Computed values

[r²SCAN+D3(BJ)] C4OS5 in Pc: hole conductivity effective mass (directional harmonic mean) = 1.902 m_e